Calculated properties

compound, symmetry, method, remark, θD^el [K]
AlGaSb2, "P-4m2, no. 115", PBE, -, 264.2
HfTiC2, "P4/mmm, no. 123", PBEsol, -, 653.1
Mg3CdO4, "P3m1, no. 156", SevenNet-0 (machine-learned potential), -, 419.4
GeHf2O6, "C2, no. 5", MACE-MPA-0 (machine-learned potential), -, 284.2
InGa2AlSb4, "Cm, no. 8", PBE, doubtful, 229.2
Pt2Pd3, "C2/m, no. 12", PET-OMat-S (machine-learned potential), -, 221.9
ScAl3N4, "Pm-3m, no. 221", PBE, -, 1048
La2CoNi7Zn2, "P-6m2, no. 187", PET-OMat-S (machine-learned potential), -, 344.9